Calculations on Al4S3Se2Te in Cm with rev-vdW-DF2 yield a near-Fermi-level density of states (DOS, window half-width ≈ 0.2 eV) of 0.121 states/eV per atom.
Calculations on cubic perovskite SrFeO3 in Pm-3m (+2% biaxial strain in the (001) plane, other dimensions held) with DFT-PBEsol yield a near-Fermi-level density of states (DOS, window half-width ≈ 0.2 eV) of 0.230 states/eV per atom, an electron spin polarization in an energy window around EF of -27.73 %, a maximum spin magnetic moment on a single atom of 2.816 μ_B, an energy relative to the unstrained structure of 10.25 meV per atom and a direction-averaged in-plane stress σip (positive for tension) of 7.511 GPa. In experiments on unstrained SrFeO3 (perovskite, Pm-3m), the ordered moment is 2.7 μB (for Fe, 77 K, helical spin structure).
Calculations on Mn5Te4 in I4/m (spins ferromagnetic) with DFT-PBEsol (remark: doubtful: it relaxed to a cell whose proportions differ from the given one's by over 8%) yield a near-Fermi-level density of states (DOS, window half-width ≈ 0.2 eV) of 0.700 states/eV per atom, an electron spin polarization in an energy window around EF of 54.16 % and a maximum spin magnetic moment on a single atom of 2.021 μ_B.
With DFT-PBEsol, we obtain for Y3CuAg2Mg3 in P-62m a near-Fermi-level density of states (DOS, window half-width ≈ 0.2 eV) of 0.855 states/eV per atom.